Computed values

crystal & symmetry & functional & result \\
\hline
HfZrTiN$_{3}$ & P3m1, No. 156 & PET-OMat-S (machine-learned potential) & isotropic shear modulus μ (Hill approximation) 143.6 GPa; polycrystalline Young's modulus (Hill) 360.1 GPa; elastic constant C$_{11}$ 420.9 GPa; elastic constant C$_{12}$ 138.8 GPa; elastic constant C$_{13}$ 167.5 GPa; elastic constant C$_{33}$ 404.4 GPa \\
L21 TaRu$_{2}$Al & - & MACE-MPA-0 (machine-learned potential) & longitudinal wave speed c$_{L}$ in a polycrystal 6.509 km s⁻¹; transverse elastic wave velocity in the polycrystal 3.548 km s⁻¹; Debye characteristic temperature from elastic data 480.3 K \\
Ga3AlP4 & R3m & PBE & electron effective mass m* 0.42 m_0 \\
SrLiSn & P63/mmc & MACE-MPA-0 (machine-learned potential) & isotropic shear modulus μ (Hill approximation) 18.87 GPa; polycrystalline Young's modulus (Hill) 44.55 GPa; elastic constant C$_{11}$ 59.70 GPa; elastic constant C$_{12}$ 16.23 GPa; elastic constant C$_{13}$ 6.03 GPa; elastic constant C$_{33}$ 39.92 GPa \\